First-principles data

KVBr6 (F-43m) / PBEsol+U / calculated E_gap: 0.4 eV
HfTiSi (P-62m) / GGA-PBEsol (remark: without LO-TO splitting) / highest-frequency Γ mode without LO–TO splitting: 444 cm^-1
K4AuI2Cl (P2/m) / GGA-PBEsol / softest optical mode frequency at q = 0 (negative if unstable): 27.63 cm^-1 / mean high-frequency relative permittivity: 3.088 / mean long-wavelength refractive index: 1.757
Li2LaAgI6 (P-3m1) / GGA-PBEsol / V/N: 51 A^3/atom
Mo3Rh2Ni (P-6m2) / HSEsol / calculated E_gap: 0.0 eV
Ag2Cu3Zn (P4/mmm) / HSE06 / calculated E_gap: 0.0 eV
chalcopyrite CuAlTe2, at 0.5 gigapascals / GGA-PBEsol / softest optical mode frequency at q = 0 (negative if unstable): 56.08 cm^-1 / directionally averaged lattice thermal conductivity κL at 300 K: 12.71 W/mK / κ_lat ⊥ c at 300 K: 12.86 W/mK / κL,c(300 K): 12.40 W/mK / average lattice thermal conductivity of the isotopically pure crystal at 300 K: 13.03 W/mK; vs experimental value: CuAlTe2 (chalcopyrite, I-42d) at ambient pressure: thermal conductivity = 0.032 W/(cm K), thermal conductivity = 0.0325 W/(cm K)
La2NiP2 (I4/mmm) / LDA / V/N: 23 A^3/atom
ScSi2TaO8 (I-4m2) / SG4 / directional harmonic mean hole mass ⟨1/mh*⟩⁻¹: 2.521 m_e
NaBeN (P63/mmc) / r²SCAN / ρ_calc: 2.574 g cm⁻³ / mean nearest-neighbor separation: 2.001 Å / unit-cell edge length a: 2.940 Å / lattice parameter c: 7.931 Å / mean distance between the nitrogen site and the 3 closest atoms: 1.697 Å
GaBr2I (P6_3/mmc), biaxial ε∥ = -1%, (11-20) plane / GGA-PBEsol / strain energy Es: 0.292 meV/atom / average in-plane stress (tensile positive): -0.109 GPa
Zr4In2BC (P-3m1) / MACE-MPA-0 (machine-learned potential) (remark: without LO-TO splitting) / highest-frequency Γ mode without LO–TO splitting: 463 cm^-1